| formula | system | theory | remark | EIS relative to neutral site + H2S(g) [eV] |
|---|---|---|---|---|
| O vacancy close to the interface of a HfO2/SiO2 gate stack on Si0.75Ge0.25(001) biaxially strained to match Si | 0.3 Å into the Si0.75Ge0.25 from interface 1, the upper (001) face of Si0.75Ge0.25 against SiO2, total charge 0, reaction: Si-Si + H2S → Si-SH + H-Si | HISS | one path at one site in one model; an end point may not be fully relaxed; not checked against measurements | -0.82 |